DFT results

compound & symmetry & functional & magnetization M [μB per atom] \\
\hline
orthorhombic V3CSb & Cmcm & DFT-r2SCAN & 0.0 \\
monoclinic PaCu2Li2Te4 & C2/m & r2SCAN+rVV10 & 0.0 \\
V3Ga & Cmcm & DFT-r2SCAN & 0.0 \\
monoclinic CrMn2Tl2S6 & C2/m & DFT-r2SCAN & 0.9 \\
tetragonal Ga2CoMgBa & P4/mmm & DFT-r2SCAN & 0.2 \\
PbCuP2O7 & P21/c & DFT-r2SCAN & 0.0 \\
tetragonal SnPd5Mn & P4/mmm & DFT-r2SCAN & 0.6 \\
CuPO4 & I-4 & DFT-r2SCAN & 0.0 \\
tetragonal NiFe8 & I4/mmm & DFT-r2SCAN & 2.5 \\
tetragonal RhCrO4 & I41md & r2SCAN+U & 0.2 \\
rhombohedral IrPb2LiO6 & R3 & DFT-r2SCAN & 0.1 \\
tetragonal Rh3MnLa2As4 & P-4m2 & DFT-r2SCAN & 0.0 \\